First-principles data

Formula & Case & Method & Remark & Overall barrier height with desorption, max(E$_{j}$ − E$_{i}$) for state j after state i [eV] \\
\hline
a-SiO$_{2}$ surface, OH coverage 4.1 nm⁻² & etch step (*O)SiF3 + HF(g) + NH3(g) → *OH + NH3(g) + SiF4(g) (HF breaking the last Si-O back bond, with NH3 as the proton's relay; once the site has reacted with 1 HF), at a site where one Si atom starts bonded to F at 1.56, F at 1.57, F at 1.57, O at 1.59 Å, 1.45 nm² cell & ωB97M-V//r2SCAN+rVV10 with a CCSD(T) cluster correction & r2SCAN+rVV10 missed its lab check on barriers; a barrierless path may exist; a better way to the gas may need less; a higher saddle may lie on the way; one patch of a glass that a learned potential made; one site of one small amorphous model; the saddle covers only a later part of the step; the surface is metastable, as it has a lower form & 1.43 \\
hydroxylated α-Al2O3(0001), with 15.3 bridging OH per nm² & etch step *Al + *OH + HF(g) + H2O(g) → *Al-F + H2O(g) + H2O(g) (HF turning OH into H2O, with H2O as the proton's relay), 1.37 nm² cell & ωB97M-V//r2SCAN+rVV10 & not checked against measurements; a better way to the gas may need less; a lower path may exist; a surface atom is also pulled from its site & 3.17 \\